TiCoCuAl (Pmm2) | MACE-MPA-0 (machine-learned potential) | formation energy from the elements -0.22 eV atom⁻¹